We ran HSE06 hybrid DFT on GaAl$_2$BN$_4$ (Pm, monoclinic) and found that its softest optical mode frequency at q = 0 (negative if unstable) is 198.8 1/cm. When ordered Ta$_2$Ga$_{0.5}$Al$_{0.5}$C (P$\bar{6}$m2, hexagonal) is calculated with PET-OMat-S (machine-learned potential), the V/N is 14 A^3/atom. When Cd$_4$MnSe$_2$Te$_3$ (Imm2, orthorhombic) is calculated with r2SCAN+rVV10 (remark: not the ground state), the harmonic average of the effective mass of holes over crystal directions is 0.229 mₑ and the largest single-site spin moment (m$_{max}$) is 4.535 μB. We ran HSE06 hybrid DFT on YAgSe2 (P-3m1) and found that its computed min. direct gap is 2.186 eV.